Calculated properties

| compound | symmetry | theory | result |
|---|---|---|---|
| Na₂GeAs₂ | Ibam | r2SCAN+rVV10 | mass per unit volume 3.61 g cm⁻³; decomposition energy (negative if stable) 32 meV per atom; E_coh per atom 2.88 eV atom⁻¹ |
| Ti₃GaB₂ | R3m | r²SCAN | mass per unit volume 5.06 g cm⁻³; decomposition energy (negative if stable) 131 meV per atom; E_coh per atom 5.55 eV atom⁻¹; electronic density of states at the Fermi level N(EF) 0.52 per eV per atom |
| KLiBeH₄ | P6₃ | r²SCAN | mass per unit volume 1.13 g cm⁻³; decomposition energy (negative if stable) 6 meV per atom; E_coh per atom 2.59 eV atom⁻¹ |
| Rb2AgVS4 | Fddd | r2SCAN+rVV10 | mass per unit volume 3.46 g cm⁻³; decomposition energy (negative if stable) -29 meV per atom; E_coh per atom 3.88 eV atom⁻¹ |
| Ta₃WH₄ | P2/m | r²SCAN | mass per unit volume 15.26 g cm⁻³; decomposition energy (negative if stable) 108 meV per atom; E_coh per atom 5.21 eV atom⁻¹; electronic density of states at the Fermi level N(EF) 0.30 per eV per atom |
| LiCo₂Se₄ | P-3m1 | GGA-PBE | mass per unit volume 6.04 g cm⁻³; decomposition energy (negative if stable) 27 meV per atom; E_coh per atom 3.64 eV atom⁻¹; electronic density of states at the Fermi level N(EF) 0.46 per eV per atom |
| CuPO₂F₂ | Cmcm | r2SCAN+rVV10 | mass per unit volume 3.24 g cm⁻³; E_coh per atom 4.58 eV atom⁻¹ |
| CaPb₂O₃ | I4/mmm | r²SCAN | mass per unit volume 8.07 g cm⁻³; decomposition energy (negative if stable) 136 meV per atom; E_coh per atom 4.48 eV atom⁻¹ |
| BaLaCu₂Sb₂ | P-6m2 | r²SCAN | mass per unit volume 6.64 g cm⁻³; E_coh per atom 4.03 eV atom⁻¹; electronic density of states at the Fermi level N(EF) 0.554 per eV per atom |
| UBC (uranium borocarbide) | Cmcm | r²SCAN | mass per unit volume 11.88 g cm⁻³; decomposition energy (negative if stable) -43 meV per atom; E_coh per atom 6.95 eV atom⁻¹; electronic density of states at the Fermi level N(EF) 0.73 per eV per atom |
| AuScO2 | R-3m | r2SCAN+rVV10 | mass per unit volume 8.33 g cm⁻³; decomposition energy (negative if stable) 28 meV per atom; E_coh per atom 5.89 eV atom⁻¹ |
| KWO₃(OH)·H₂O | P2₁ | r2SCAN+rVV10 | mass per unit volume 4.69 g cm⁻³; E_coh per atom 4.83 eV atom⁻¹ |